With r2SCAN meta-GGA, we obtain for TlBS₃ (space group P2₁/c) an elastic shear modulus of 11.5 GPa, an elastic modulus of 29.4 GPa, a Poisson's ratio of 0.28, a density ρ of 4.68 g/cm^3, a bulk modulus (K) of 20.3 GPa and an elastic anisotropy index Aᵁ of 2.9.

With r2SCAN+U, we obtain for Co₂Fe₃Ti(PO₄)₆ (space group R3) an elastic shear modulus of 48.7 GPa, an elastic modulus of 130 GPa, a Poisson's ratio of 0.34, a density ρ of 3.49 g/cm^3, a bulk modulus (K) of 129 GPa and an elastic anisotropy index Aᵁ of 0.57.